Simulation summary

the gas-phase reaction W(OEt)5 → W(OH)(OEt)4 + C2H4 was studied in ωB97M-V, where its magnitude of the transition state's imaginary frequency equals 1062 cm-1, its C-H distance in the transition state (breaking bond) equals 1.233 Å, its O-C distance in the transition state (breaking bond) equals 2.231 Å and its O-H distance in the transition state (forming bond) equals 1.585 Å.

Within PBE0-D3(BJ), the gas-phase reaction HfF4 + H2O → HfF3(OH) + HF is found to have a magnitude of the transition state's imaginary frequency of 359 cm-1, a O-H distance in the transition state (breaking bond) of 1.289 Å, a Hf-F distance in the transition state (breaking bond) of 2.239 Å, a F-H distance in the transition state (forming bond) of 1.076 Å and a Hf-O distance in the transition state (forming bond) of 2.054 Å.

Within PBE0-D3(BJ), the gas-phase reaction GaH2(OiPr) → GaH + iPrOH is found to have a magnitude of the transition state's imaginary frequency of 1443 cm-1, a Ga-H distance in the transition state (breaking bond) of 1.639 Å, a Ga-O distance in the transition state (breaking bond) of 1.976 Å and a O-H distance in the transition state (forming bond) of 1.397 Å.

the gas-phase reaction SiH3N(C(CH3)(NCH3))(CH3) → SiHN(C(CH3)(NCH3))(CH3) + H2 was studied in PBE0-D3(BJ), where its magnitude of the transition state's imaginary frequency equals 1222 cm-1, its shortest Si-H distance in the transition state (breaking bond) equals 1.526 Å, its longest Si-H distance in the transition state (breaking bond) equals 1.764 Å and its H-H distance in the transition state (forming bond) equals 1.187 Å.

the gas-phase reaction GaEtCl2 → GaHCl2 + C2H4 was studied in PBE0-D3(BJ), where its magnitude of the transition state's imaginary frequency equals 805 cm-1, its C-H distance in the transition state (breaking bond) equals 1.695 Å, its Ga-C distance in the transition state (breaking bond) equals 2.086 Å and its Ga-H distance in the transition state (forming bond) equals 1.660 Å.

the gas-phase reaction ZrH4 + NH3 → ZrH3(NH2) + H2 was studied in PBE0-D3(BJ), where its magnitude of the transition state's imaginary frequency equals 1249 cm-1, its N-H distance in the transition state (breaking bond) equals 1.313 Å, its Zr-H distance in the transition state (breaking bond) equals 1.989 Å, its H-H distance in the transition state (forming bond) equals 1.067 Å and its Zr-N distance in the transition state (forming bond) equals 2.166 Å.

Within PBE0-D3(BJ), the gas-phase reaction Sn(nBu)Cl3 → SnHCl3 + C4H8 (C4H8: 1-butene) is found to have a magnitude of the transition state's imaginary frequency of 866 cm-1, a C-H distance in the transition state (breaking bond) of 1.811 Å, a Sn-C distance in the transition state (breaking bond) of 2.230 Å and a Sn-H distance in the transition state (forming bond) of 1.823 Å.

the gas-phase reaction TiCp2Cl2 + HF → TiCpFCl2 + CpH was studied in PBE0-D3(BJ), where its magnitude of the transition state's imaginary frequency equals 855 cm-1, its F-H distance in the transition state (breaking bond) equals 1.223 Å, its Ti-C distance in the transition state (breaking bond) equals 3.691 Å, its C-H distance in the transition state (forming bond) equals 1.328 Å and its Ti-F distance in the transition state (forming bond) equals 1.945 Å.

the gas-phase reaction Nb(OMe)5 + NH3 → Nb(NH2)(OMe)4 + MeOH was studied in PBE0-D3(BJ), where its magnitude of the transition state's imaginary frequency equals 892 cm-1, its N-H distance in the transition state (breaking bond) equals 1.337 Å, its Nb-O distance in the transition state (breaking bond) equals 2.264 Å, its O-H distance in the transition state (forming bond) equals 1.159 Å and its Nb-N distance in the transition state (forming bond) equals 2.201 Å.

Within PBE0-D3(BJ), the gas-phase reaction InEt2(hmds) + NH3 → InEt(NH2)(hmds) + C2H6 (hmds: bis(trimethylsilyl)amido) is found to have a magnitude of the transition state's imaginary frequency of 1540 cm-1, a N-H distance in the transition state (breaking bond) of 1.318 Å, a In-C distance in the transition state (breaking bond) of 2.478 Å, a C-H distance in the transition state (forming bond) of 1.428 Å and a In-N distance in the transition state (forming bond) of 2.204 Å.

the gas-phase reaction Mo(NtBu)2(NMe2)2 + HF → Mo(NtBu)2F(NMe2) + HNMe2 was studied in PBE0-D3(BJ), where its magnitude of the transition state's imaginary frequency equals 419 cm-1, its F-H distance in the transition state (breaking bond) equals 1.175 Å, its Mo-N distance in the transition state (breaking bond) equals 2.125 Å, its N-H distance in the transition state (forming bond) equals 1.232 Å and its Mo-F distance in the transition state (forming bond) equals 2.628 Å.

the gas-phase reaction Al(dmap)3 + H2O → Al(OH)(dmap)2 + Hdmap (dmap: 1-dimethylamino-2-propoxo) was studied in PBE0-D3(BJ), where its magnitude of the transition state's imaginary frequency equals 915 cm-1, its O-H distance in the transition state (breaking bond) equals 1.193 Å, its Al-O distance in the transition state (breaking bond) equals 2.026 Å, its O-H distance in the transition state (forming bond) equals 1.214 Å and its Al-O distance in the transition state (forming bond) equals 1.912 Å.